Task: estimate the ensemble Monte Carlo (on r2SCAN's valleys corrected by HSE06) result for SnGe5O12 (P-31m, #162) (bands: hse06, direction: fastest, kelvin: 300, field: 300, length: 50).
Answer: average electron velocity over the first 50 nm at 300 kV/cm 2.45 10⁷ cm/s and MC-simulated electron mobility μn along the applied field 460 cm²/Vs